When ilmenite-type zinc metatitanate in R-3 (under biaxial strain of +2.4% in the (0001) plane) is calculated with PBEsol, the static relative permittivity is 31.1. In experiments on unstrained ZnTiO3 (R-3), the static permittivity is 19 (ceramic, at 10 GHz).
We ran r2SCAN on C15 TaV2 in Fd-3m ((111) in-plane biaxial strain of +1.6%, no out-of-plane cell relaxation) and found that its DOS within ~0.2 eV of EF is 1.634 states/eV per atom, its elastic strain energy is 9.760 meV/atom and its mean in-plane stress σ∥ (positive = tensile) is 6.400 GPa.